{"formula": "Ca2LaO3", "sg": "P-3m1", "xc": "SCAN+rVV10", "remark": "doubtful: it includes the strain energy of another functional's geometry", "formation enthalpy [eV/atom]": -3.23}
{"formula": "La6Tl3In", "sg": "Pmm2", "xc": "PET-MAD-S 1.6 (machine-learned potential)", "formation enthalpy [eV/atom]": -0.47}
{"formula": "SbRhF6", "sg": "R-3", "xc": "SCAN+rVV10", "formation enthalpy [eV/atom]": -2.11}
{"formula": "Na2BaSnO4", "sg": "I-42m", "xc": "RPA@r2SCAN", "formation enthalpy [eV/atom]": -2.14}
{"formula": "MgZn2STeSe", "sg": "C2", "xc": "DFT (PBEsol)", "formation enthalpy [eV/atom]": -0.77}
{"formula": "SrY2O4", "sg": "Fd-3m", "xc": "GAM", "formation enthalpy [eV/atom]": -2.95}
{"formula": "Sr6SnPbNF", "sg": "F-43m", "xc": "DFT-LDA", "remark": "doubtful: it includes the strain energy of another functional's geometry", "formation enthalpy [eV/atom]": -1.32}
{"formula": "B3As2Sb", "sg": "Imm2", "xc": "revTPSS", "remark": "doubtful: it includes the strain energy of another functional's geometry", "formation enthalpy [eV/atom]": 0.16}
{"formula": "Ca2Rh3As", "sg": "R-3m", "xc": "DFT-LDA", "remark": "doubtful: it includes the strain energy of another functional's geometry", "formation enthalpy [eV/atom]": -0.69}
{"formula": "NaLa2TlTe4", "sg": "P2/m", "xc": "DFT (r2SCAN)", "formation enthalpy [eV/atom]": -1.50}
{"formula": "W2RuPt", "sg": "Pmmm", "xc": "hybrid DFT (HSE06)", "formation enthalpy [eV/atom]": -0.15}
{"formula": "Pt6AuAs", "sg": "Fm-3m", "xc": "DFT (PBEsol)", "formation enthalpy [eV/atom]": 0.01}